Calculated properties

1. hydroxylated α-cristobalite SiO₂(101) with 4.9 single silanols per nm², reaction O-H* + HfI4 → O-HfI3* + HI (first ligand exchange), 1.63 nm² cell: RPBE//r²SCAN+rVV10 (remark: r2SCAN+rVV10 missed its lab check on barriers; a lower path may exist) barrier height referenced to the adsorbed state 0.87 eV, apparent activation energy (TS relative to the separated reactants) 1.05 eV, reverse barrier from an intermediate 0.66 eV, energetic span δE, max(E_j − E_i) with state j after state i, desorption included 1.05 eV
2. H-terminated Si(100)-(2×1) with one H per dimer atom, reaction Si-H* + SiH3(NSi2H6) → Si-SiH3* + disilazane (ligand exchange on a hydrogen-ended surface), 1.18 nm² cell: HSE06-D3(BJ)//r²SCAN+rVV10 (remark: not checked against measurements) E_act (adsorbed reactants → TS) 1.51 eV, ΔE‡ relative to separated reactants 0.87 eV, E_a,rev (from adsorbed products) 1.21 eV, overall barrier height including desorption, max(E_j − E_i) over all states i and later states j 1.51 eV